DFT results

MgB2O4 (C2/c, monoclinic) by SevenNet-l3i5 (machine-learned potential) => K0 136 GPa